Calculated properties

Sr2Nb2O7 (C2/m) | PET-OMAD-S (machine-learned potential) | bulk modulus K 82 GPa
Na3In2GaO6 (P-31m), +2% uniaxial strain along [0001], other dimensions held | evGW0@r2SCAN | computed smallest direct gap 4.144 eV
tetragonal CaRhNiSi₂ (I4̄m2), +1.2% uniaxial strain along [110] | PBEsol | atomic volume 16 Å³ per atom
hexagonal WSnS₂Se₂ (P6̄m2) | LDA (remark: without LO-TO splitting) | highest Γ-point phonon frequency 414 cm⁻¹
tetragonal Ag₂TeI₄ (I4/m) | r2SCAN+D3(BJ)-ATM (remark: without LO-TO splitting) | highest Γ-point phonon frequency 138 cm⁻¹
tetragonal VGeSb (I4mm) | r2SCAN | computed bandgap energy 0.0 eV
hexagonal K₂NaBi (P6₃/mmc), -2% biaxial strain in the (0001) plane | MACE-MPA-0 (machine-learned potential) | atomic volume 40 Å³ per atom
rhombohedral NiAgCu₃ (R3m) | r2SCAN | unit-cell parameter a 2.620 angstrom | lattice parameter c 31.56 angstrom | ρ 9.488 g/cm³ | ⟨d_NN⟩ 2.519 angstrom
tetragonal MoNi (P4/mmm), on the lattice of MoIr | PBEsol (remark: doubtful) | magnetic moment 0.0 μB per atom
Ge7Si3C4 (R3m) | PBEsol | lowest optical phonon frequency at Γ (imaginary shown as negative) 35.47 cm⁻¹
monoclinic LaScGe₂O₇ (C2) | r2SCAN | lowest optical phonon frequency at Γ (imaginary shown as negative) 82.11 cm⁻¹
tetragonal Au₂In₂BiSb (P4̄m2), +3% biaxial strain in the (001) plane, other dimensions held | HSE06 | near-Fermi-level density of states (DOS, window half-width ≈ 0.2 eV) 0.337 states/eV per atom | E_strain 21.20 meV/atom | mean in-plane stress σ_∥ (positive = tensile) 3.940 GPa